DFT results

one Zr atom on free-standing monolayer 1T-HfS2 with one S vacancy in the upper face, where it lands from above
functional: r2SCAN+rVV10
remark: this method missed its lab check
height above the sheet's mid-plane: 2.30 Å

one Pb atom on a substrate-free 1T-HfSe₂ single layer with an isolated Se vacancy in the upper atomic plane of Se, relaxed adsorption geometry, approach from above
functional: r2SCAN+rVV10
remark: this method missed its lab check
height above the sheet's mid-plane: 2.48 Å

one Ca atom on a substrate-free 1T-TiS₂ single layer with an isolated S vacancy in the upper atomic plane of S, relaxed adsorption geometry, approach from above
functional: r2SCAN+rVV10
remark: this method missed its lab check
height above the sheet's mid-plane: 2.33 Å

one B atom on defective freestanding ML 1H-WS₂ (single S vacancy in the top plane), landing site on approach from below
functional: r2SCAN+rVV10
remark: bonds of the sheet break open
height above the sheet's mid-plane: -1.45 Å
Bader charge of B: 1.11 e
magnetic moment in the PAW sphere of B: 0.02 μB
shortest distance from the guest B to the sheet's S: 1.84 Å
shortest distance from the guest B to the sheet's W: 2.06 Å
largest displacement of an atom of the sheet: 0.64 Å

single Y atom on freestanding monolayer 1H-MoSe₂ with an O_Se substitutional defect in the upper face, adsorbed from below
functional: r2SCAN+rVV10
remark: this method missed its lab check
height above the sheet's mid-plane: -3.48 Å

single Sc atom on freestanding monolayer 1H-MoSe₂ with an O_Se substitutional defect in the upper face, adsorbed from below
functional: r2SCAN+rVV10
remark: this method missed its lab check
height above the sheet's mid-plane: -3.08 Å

1H-WSe₂ monolayer, free-standing, with two side-by-side Se vacancies in the upper Se plane and one Nb atom, TS for passing through the sheet
functional: r2SCAN+rVV10
remark: the top is a crossing of two electronic states
height above the sheet's mid-plane: -2.50 Å
Bader charge of Nb: 1.12 e
shortest Nb-Se distance: 2.40 Å
shortest Nb-W distance: 2.56 Å
deformation energy of the sheet: 2.93 eV

one strontium atom on an unsupported hexagonal BN monolayer with a 21.8° tilt boundary of five- and seven-membered rings, with N-N bonds, relaxed adsorption geometry, approach from above
functional: r2SCAN+rVV10
remark: this method missed its lab check
height above the sheet's mid-plane: 2.09 Å

one Re atom on a substrate-free 1T-TiS₂ single layer with an isolated S vacancy in the upper atomic plane of S, adsorbed from below
functional: r2SCAN+rVV10
remark: this method missed its lab check
height above the sheet's mid-plane: -1.61 Å

Hf/GaSe monolayer with one upper-face Se monovacancy (one Hf atom, no substrate), TS for passing through the sheet
functional: r2SCAN+rVV10
remark: the highest hop lies on one face, not in the crossing
height above the sheet's mid-plane: -3.64 Å
Bader charge of Hf: 1.24 e
Hirshfeld moment of Hf: 1.48 μB
net spin moment: 2 μB
shortest Hf-Se distance: 2.49 Å
deformation energy of the sheet: 2.38 eV

single Re atom on freestanding monolayer 1H-WS₂ with an O_S substitutional defect in the upper face, TS for passing through the sheet
functional: r2SCAN+rVV10
height above the sheet's mid-plane: 0.40 Å
Bader charge of Re: 0.77 e
Hirshfeld moment of Re: 0.66 μB
net spin moment: 1 μB
shortest Re-O distance: 2.10 Å
shortest Re-S distance: 2.27 Å

single Ga atom on freestanding monolayer 1H-TaS₂ with an O_S substitutional defect in the upper face, adsorbed from below
functional: rev-vdW-DF2
remark: the same calculation in r2SCAN+rVV10 missed its lab check
height above the sheet's mid-plane: -3.51 Å